Simulation summary

hexagonal ZnPdY (No. 189), r2SCAN structure
functional: GGA-PBEsol
mean Fermi velocity v_F: 3.94 ×10⁵ m/s

orthorhombic Sn₂Rh (No. 64), r2SCAN structure, axes b < c < a
functional: HSE06 hybrid DFT
mean Fermi velocity v_F: 7.82 ×10⁵ m/s

orthorhombic Tl₁₁Cd₂Rb₅ (No. 38), r2SCAN structure, axes a < c < b
functional: GGA-PBEsol
mean Fermi velocity v_F: 6.00 ×10⁵ m/s

orthorhombic Sn₆NiLu₂ (No. 65), r2SCAN structure, axes a < c < b
functional: r2SCAN meta-GGA
mean Fermi velocity v_F: 8.51 ×10⁵ m/s